DFT-r2SCAN gives AgCd₂GaS₄ (Pmn2₁, No. 31) a bulk over shear modulus of 3.37, a longitudinal sound speed of 4.32 km/s, a transverse sound speed of 1.99 km/s, a mean sound speed of 2.24 km/s, a Debye temperature of 233 K and a minimum lattice thermal conductivity of 0.56 W/(m K).

DFT-r2SCAN predicts that Ce₂CdO₂Se₂ (P4₂/nmc, No. 137) has an electrons per atom (filled shells, O 2p) of 4.7, a band centre from the valence band top (filled shells, O 2p) of -5.05 eV, an electrons per atom (filled shells, Se 4p) of 4.9 and a band centre from the valence band top (filled shells, Se 4p) of -3.70 eV.

DFT-HSE06 gives Na₃Sr₂NpS₆ (C2/m, No. 12) a calculated least direct gap of 1.82 eV.

DFT-r2SCAN predicts that La₃Ag₂In (P3̄m1, No. 164) has a plasma frequency of 2.54 eV, a rms Fermi velocity of 3.10 ×10⁵ m/s, a resistivity times mean free path of 27.3 ×10⁻¹⁶ Ω m², a lowest plasma frequency of 2.38 eV, a highest plasma frequency of 2.61 eV and a resistivity times mean free path along best axis of 26.2 ×10⁻¹⁶ Ω m².